First-principles data

bixbyite In2O3 in Ia-3, complex formed by silicon incorporated on the indium sublattice and nitrogen incorporated on the oxygen sublattice, charge +1, spin 1/2, on the In site with 6 O at a mean 2.19 Å, about C1 symmetry, nucleus: In with 1 N at 2.08 Å and 5 O at 2.16 to 2.48 Å, 2.08 Å from the atom with the most spin; HSE06 (remark: this charge is never the stable one; the isotropic part lacks core polarization); Fermi contact hyperfine parameter a of ¹¹⁵In: -260 MHz; ¹¹⁵In dipolar hyperfine coupling T (A∥ = A_iso + 2T): -3.13 MHz
InGaZnO4 in P2/m, Pt on Ga's site, Ga and Zn ordered in rows, charge 0, spin 1/2, about Cs symmetry, nucleus: In with 6 O at 2.14 to 2.23 Å, 3.64 Å from the atom with the most spin, mean of 2 alike; r2SCAN on HSE06 geometries (remark: the isotropic part lacks core polarization); Fermi contact hyperfine parameter a of ¹¹⁵In: -5.72 MHz; ¹¹⁵In dipolar hyperfine coupling T (A∥ = A_iso + 2T): 0.28 MHz